Calculated properties

We ran DFT (PBE) on S substituting for Cl (S_Cl) (site 2 of 3) in Li5AgCl6 [No. 164] (sublattice concentration 1/24) and found that its calculated largest gap near E_F is 3.051 eV and its calculated gap between the highest occupied and lowest unoccupied levels is 0.028 eV.

When a neutral N monovacancy (V_N) (next to 5 Ta) in Ta5NbC3N3 [No. 44] (36-atom supercell) is calculated with TPSS, the DOS near E_F (about ±0.4 eV) is 0.326 states/eV per atom.

When a two-dimensional (2D) nanosheet of ordered GeS0.5Se0.5 [No. 26] (1-layer slab) is calculated with HSE06 hybrid DFT, the EA is 3.03 eV.

Experimentally, bulk MgTe (phase not stated) has a band gap of 3.6 eV. We ran TPSS on MgTe(001) [No. 225] (thickness t = 17.9 Å) and found that its calculated band-gap energy is 0.81 eV.

We ran DFT (PBEsol) on a (111)-oriented film of W (~7 Å thick, outermost W replaced by Ta) (remark: doubtful) and found that its DOS near E_F (about ±0.2 eV) is 0.564 states/eV per atom.

When P substituting for C (P_C) in CSi7 [No. 115] (sublattice concentration 1/4) is calculated with r2SCAN meta-GGA, the lattice parameter a is 3.715 angstrom, the unit-cell parameter c is 10.37 angstrom, the ⟨d_NN⟩ (dopant site, 4-fold coordination) is 2.388 angstrom and the lattice volume change on a per-atom basis is 3.071 %.

We ran DFT (PBEsol) on TaSiC2 [No. 186] and found that its lattice parameter a is 3.191 angstrom, its unit-cell parameter c is 11.05 angstrom, its crystal density is 7.944 g/cm^3, its average nearest-neighbor distance is 1.957 angstrom and its separation of the closest pair of atoms is 1.925 angstrom.

When N substituting for O (site 2 of 3) in In2Si2O7 [C2/m] (14.3% N) is calculated with DFT (PBE), the calculated largest gap near E_F is 1.618 eV and the calculated gap between the highest occupied and lowest unoccupied levels is 0.548 eV.

We ran DFT (PBE) on ordered Sc0.5Al0.25In0.25N [No. 25] and found that its electron band mass is 0.58 m0.

When ordered Cd0.5Zn0.5Se0.5Te0.5(11-20) [No. 160] (thickness t = 8.6 Å) is calculated with PBE+D3, the VBM depth below vacuum is 5.54 eV.

We ran DFT-LDA on a neutral O monovacancy (V_O) (site 5 of 5) in ordered Mg0.375Zn0.625O [No. 38] (32-atom supercell) and found that its calculated largest gap near E_F is 1.925 eV and its calculated gap between the highest occupied and lowest unoccupied levels is 1.925 eV.

When ordered Cd0.5Hg0.25Zn0.25S0.5Se0.5 [No. 39] is calculated with r2SCAN meta-GGA, the mean Hg–neighbor distance (4 nearest neighbors) is 2.620 angstrom.

When Zn2SnGeO6 [R3] is calculated with SevenNet-0 (machine-learned potential), the E_f is -1.56 eV/atom.

We ran DFT (PBEsol) on ordered Ta2Se0.5S0.5 [No. 99] and found that its DOS near E_F (about ±0.2 eV) is 0.518 states/eV per atom.

When a neutral Al monovacancy (V_Al) (6-fold site) in ordered In0.5Ga0.5AlO3 [No. 8] (30 atoms per supercell, pure elements as reference) is calculated with DFT (PBE), the formation enthalpy is 11.65 eV.

We ran r2SCAN meta-GGA on D023 ZrAl3(100) [No. 139] (thickness t = 6.0 Å) and found that its surface energy is 1.84 J m-2.

When NiAl3 [Cmmm] is calculated with DFT (PBEsol), the DOS near E_F (about ±0.4 eV) is 0.406 states/eV per atom.

We ran DFT (PBEsol) on neutral antisite Zn on the Mg sublattice (Zn_Mg) in Mg2ZnO3 [No. 12] (in-plane biaxial strain of -1%, (11-20) orientation (pseudocubic {110}), 24-atom simulation cell, elemental phases as reference) and found that its formation enthalpy is 2.88 eV.

We ran r2SCAN+rVV10 on a two-dimensional (2D) nanosheet of Mo3Se2S4 (remark: doubtful: it includes the strain energy of another functional's geometry) and found that its E_mix (reference: MoSe2 and MoS2 sheets of the same type) is -2.111 meV/atom.

We ran DFT (PBEsol) on GeSi2 [No. 12] (-3% in-plane biaxial strain, (001)-oriented (pseudocubic {311})) and found that its lattice parameter a is 12.54 angstrom, its b-axis length is 3.791 angstrom and its unit-cell parameter c is 5.599 angstrom.

In the lab, bulk AlN (P63mc) shows a band gap of 5.9 eV. We ran HSE06@PBE on wurtzite AlN(10-10) [No. 186] (thickness t = 10.8 Å) and found that its calculated band-gap energy is 3.86 eV.

When a two-dimensional (2D) nanosheet of rhombohedral SbI3 (2L) is calculated with PBE+D3(BJ), the EA is 3.92 eV.

When neutral antisite Pt on the Ti sublattice (Pt_Ti) in ordered Zr0.5Ti0.5PtSn [No. 160] (24 atoms per supercell, pure elements as reference) is calculated with DFT (PBEsol) (remark: doubtful: it includes the strain energy of another functional's geometry), the formation enthalpy is 3.47 eV.

When a neutral In-on-As antisite (site 3 of 3) in In2PAs [P1] (24-atom cell, from the pure elements) is calculated with PET-MAD-S 1.6 (machine-learned potential), the formation enthalpy is 2.42 eV.

We ran DFT (PBE) on PtNiAlAs [Pmn21] and found that its DOS near E_F (about ±0.2 eV) is 0.318 states/eV per atom.

When In4AlGaSb6 [Pm] is calculated with r2SCAN meta-GGA, the mean Ga–neighbor distance (4 nearest neighbors) is 2.699 angstrom and the mean Al–neighbor distance (4 nearest neighbors) is 2.707 angstrom.

We ran DFT (PBEsol) on Ge substituting for Si (Ge_Si) in SiO2 [No. 141] (sublattice concentration 1/10) (remark: doubtful) and found that its ΔE_sub is 3.16 eV.

When Ge5Si2C(11-20) [No. 156] (thickness t = 5.6 Å) is calculated with DFT (PBEsol) (remark: doubtful), the DOS near E_F (about ±0.2 eV) is 0.229 states/eV per atom.

We ran DFT (PBEsol) on MnZn(110) [No. 221] (thickness t = 10.4 Å) and found that its DOS near E_F (about ±0.2 eV) is 0.776 states/eV per atom, its spin polarisation of the electronic states near the Fermi level is -58.44 % and its highest spin magnetic moment among all atomic sites is 3.363 Bohr magnetons.

We ran PBE0@PBE on a two-dimensional (2D) nanosheet of SnZnTe2 [No. 160] (1-layer slab) and found that its calculated band-gap energy is 2.46 eV.

We ran DFT (PBEsol) on Ti3Sn2Sb2(001) [No. 12] (thickness t = 16.1 Å) and found that its DOS near E_F (about ±0.2 eV) is 0.822 states/eV per atom.

When a (100)-oriented film of WP (~9 Å thick, outermost P replaced by Sb) is calculated with DFT (PBE), the calculated band-gap energy is 0.00 eV.